DFT results

Q: What does B3LYP-D4/C-PCM with no outer waters give for aqueous [WO(C2H4NO2)(OH)2(H2O)] (distorted octahedral, doublet, ligand bound by 1 amine N and 1 carboxyl O; ligand, in any protonation state: glycinate)?
A: The W–O(carboxyl) bond length is 2.082 angstrom, the W–N(amine) distance is 2.377 angstrom, the length of the terminal W–oxo bond is 1.733 angstrom, the shortest W–O(hydroxide) distance is 1.944 angstrom, the length of the longest tungsten–hydroxide bond is 1.955 angstrom and the length of the W–O(aqua) bond is 2.191 angstrom.